Al3TeSeS, sheet / revPBE / calculated energy gap: 1.86 eV
alpha-cristobalite GeO2 [P41212] / HSEsol / calculated energy gap: 4.88 eV [measured: GeO2 (amorphous): optical gap = 5.6 eV (absorption edge, fused glass)]
monoclinic Al1 Au1 Cl4 [C2/m, monoclinic] / HSE06@PBE / calculated energy gap: 2.71 eV
trigonal Ge2 Sn1 [P3m1, trigonal] / PW91 / calculated energy gap: 0.00 eV